Calculated properties

When KMo2OF5 in I222 is calculated with r2SCAN, the V/N is 15.5 Å³ per atom.
When orthorhombic K2MnS2 in Ibam is calculated with PBE, the formation enthalpy is -1.04 eV per atom.
We ran r2SCAN on double perovskite La2MgZrO6 and found that its formation enthalpy is -3.60 eV per atom.
We ran r2SCAN on orthorhombic Mn2CrCl6 in Pnnm and found that its calculated E_g^dir is 0.87 eV.
When tetragonal BaSrPtAs in P4/nmm is calculated with the learned potential PET-MAD, at its own relaxed structure and not DFT's, the volume V after geometry optimisation with a machine-learned force field is 28.02 Å³ per atom, the formation energy from a machine learning potential at its own optimized geometries is -0.958 eV per atom and the formation energy with respect to competing phases, with relaxations and energies from the same ML interatomic potential is 266 meV atom⁻¹.
We ran r2SCAN on hexagonal Ti2CO in P6_3/mmc and found that its G is 144 GPa and its Young's modulus (Y) is 361 GPa.
We ran r2SCAN+rVV10 on monoclinic NaAl(CO3)2 in C2/c and found that its G is 50 GPa and its Young's modulus (Y) is 126 GPa.
We ran r2SCAN on tetragonal K3Sn2I7 in I4/mmm and found that its V/N is 48.0 Å³ per atom.
When perovskite-type GdRh3B is calculated with r2SCAN, the G is 89 GPa and the Young's modulus (Y) is 232 GPa.
When hexagonal CsMo3S6 in P-62m is calculated with r2SCAN+rVV10, the V/N is 23.9 Å³ per atom.
We ran r2SCAN+rVV10 on tetragonal ordered In0.5Al0.5Sb in P-4m2 and found that its bulk modulus K is 52 GPa.
We ran r2SCAN on tetragonal NiGa5 in I4/mcm and found that its calculated bandgap energy is 0.00 eV.
We ran PBEsol on orthorhombic Li3Mg2Cr3O8 in F222 and found that its V/N is 8.6 Å³ per atom.
When monoclinic Be(BF4)2 (beryllium tetrafluoroborate) in C2 is calculated with r2SCAN, the formation enthalpy is -3.10 eV per atom.
When orthorhombic TlF3 (thallium(III) fluoride) in Pnma is calculated with r2SCAN+rVV10, the bulk modulus K is 83 GPa.
We ran HSE06 on monoclinic VO2 (vanadium dioxide) in P2_1/c and found that its maximum on-site magnetic moment is 0.77 Bohr magnetons, its saturation magnetization is 0.35 T and its min(E_non-FM) − E_FM is 7 meV per magnetic atom.
We ran r2SCAN+U on monoclinic Na3Ni2AlO6 in C2/m and found that its V/N is 9.7 Å³ per atom.
We ran r2SCAN+U on Na5Cu2Ni3O10 in P-1 and found that its V/N is 9.9 Å³ per atom.
When Cs2Be3TeS3 in Cc is calculated with r2SCAN+rVV10, the V/N is 23.7 Å³ per atom.
When monoclinic Co2F5 in C2/c is calculated with r2SCAN+U, the V/N is 12.0 Å³ per atom.
When B2 potassium chloride is calculated with DD-RSH-CAM, the calculated DD-RSH-CAM direct–fundamental gap difference E_g,dir − E_g is 0.25 eV.
When BaCuInSeS2 in Cmcm is calculated with HSE06, the calculated E_g^dir is 1.13 eV.
We ran r2SCAN+rVV10 on rhombohedral KMn2Cd2As3 in R3m and found that its V/N is 24.1 Å³ per atom.
We ran r2SCAN on tetragonal Ba2ZrO3F2 in P4/nmm and found that its ρ_calc is 5.77 g/cm3, its formation energy ΔE_cp relative to the most competing phases is 93 meV atom⁻¹ and its cohesive energy is 6.23 eV per atom.